Computed values

1. slab model of the orthorhombic Pca21 HfO2 (010) surface (free-standing, 8 cation layers), polarization along c, fluorine substituted for oxygen 2:1 on both surfaces, 2 O replaced per surface per 26 Å² cell: r²SCAN+rVV10 (remark: not checked against measurements) average net cation charge from Bader analysis in cation layer 1 from the surface, mean of both surfaces 2.75 e, average net cation charge from Bader analysis in cation layer 2 from the surface, mean of both surfaces 2.67 e, average net cation charge from Bader analysis in cation layer 3 from the surface, mean of both surfaces 2.66 e, average net cation charge from Bader analysis in cation layer 4 from the surface, mean of both surfaces 2.66 e